Computed values

the second transition state in the aqueous cleavage of the Sn-O bond of Sn(OH)3-OZn(OH)(H2O)2 (a cluster model of an oxide of In, Ga, Zn or Sn, such as IGZO or ITO) by F⁻, 3 further explicit waters, etchant at 1 mol/L, a path on which the metal first binds the new group; at this point: Sn-O breaks by ωB97M-V/SMD//B3LYP-D4 → Sn-O Wiberg bond order (bond to the leaving group) 0.07, intrinsic atomic orbital charge on the central Sn 1.98 e, intrinsic atomic orbital charge on the leaving O -1.10 e
gas-phase reaction SiCl3(NHEt) → SiHCl3 + HN=CHMe by transition-state theory on CCSD(T)//PBE0-D3(BJ) (remark: not checked against measurements) → log10 of the high-pressure rate constant in s⁻¹ (200 °C) -21.2, log10 of the high-pressure rate constant in s⁻¹ (300 °C) -15.3, log10 of the high-pressure rate constant in s⁻¹ (400 °C) -11.1
Hf₀.₅Zr₀.₅O₂ in the orthorhombic Pbcn structure, coherent with the (001) plane of the polar phase at 0% biaxial strain, in its own most stable orientation, one SQS supercell (Hf₁₆Zr₁₆O₆₄) by HSE06 on r2SCAN+rVV10 geometries (remark: not checked against measurements) → highest filled level relative to the polar Pca21 film's (aligned at the anions) -0.37 eV, lowest empty level relative to the polar Pca21 film's (aligned at the anions) 0.09 eV
wurtzite gallium mononitride (space group #186), nearest-neighbor As_N–Va_N pair, energetically preferred configuration in each charge state by hybrid DFT (HSE06) (remark: not checked against measurements) → change in formation energy at a hydrostatic volume change of -1.5% (charge +1, Fermi level at the valence band top) 300 meV, change in formation energy at a hydrostatic volume change of +1.5% (charge +1, Fermi level at the valence band top) -305 meV, change in formation energy at -2% biaxial strain in the (001) plane (charge +1, Fermi level at the valence band top) 537 meV, change in formation energy at +2% biaxial strain in the (001) plane (charge +1, Fermi level at the valence band top) -466 meV, change in formation energy at -1% strain under uniaxial stress along [100] in the most favourable orientation (charge +1, Fermi level at the valence band top) 92 meV, change in formation energy at +1% strain under uniaxial stress along [100] in the most favourable orientation (charge +1, Fermi level at the valence band top) -102 meV
Al (aluminium) (space group #225), [010]-oriented step edge on the (100) face, unreconstructed monatomic step, vicinal (701) surface, terrace width 14.1 Å, Al atom with coordination number 9 (cutoff 3.41 Å) by DFT-PBEsol → outward displacement from the bulk site (normal to the vicinal surface) 0.13 Å, mean change in its bond lengths from the bulk 0.9 %
diamond cubic elemental silicon, nearest-neighbor Ge_Si–Coᵢ pair, charge +1, spin 1, about C2v symmetry, nucleus: Si with 3 Si at 2.35 Å and 1 Ge at 2.39 Å, 4.58 Å from the atom with the most spin, mean of 2 alike by hybrid DFT (HSE06) → net spin on the atom (in its Voronoi cell) 0.006 electrons, net s spin on the atom (in its PAW sphere) 0.001 electrons, net p spin on the atom (in its PAW sphere) 0.003 electrons
first transition state in the aqueous cleavage of the Ge-O bond of Ge(OH)2F-OSiH3 (a cluster model of SiGe's oxide) by water, 3 further explicit waters, in pure water, associative path; at this point: Ge-O forms by ωB97M-V/SMD//B3LYP-D4 → Ge-O Wiberg bond order (bond to the leaving group) 0.76, intrinsic atomic orbital charge on the central Ge 1.84 e, intrinsic atomic orbital charge on the leaving O -0.97 e, Ge-O Wiberg bond order (forming bond) 0.03
reaction Ru(acac)(CO)2* → Ru(acac)(CO)* + CO* on Ru(0001), acac: acetylacetonate by r2SCAN+rVV10//rev-vdW-DF2 (remark: this method puts whole depositions too far uphill) → reaction energy (each species adsorbed separately) 0.18 eV